DFT results

formula, symmetry, theory, result
NpLi2Cs2S4, C2/m, r2SCAN+rVV10, occupied S 3p band centre relative to the VBM -1.69 eV
RhPbRb2Cl8, P-1, r2SCAN+rVV10, occupied Rh 4d band centre relative to the VBM -2.50 eV; chlorine 3p occupation number per atom 5.4; occupied Cl 3p band centre relative to the VBM -2.40 eV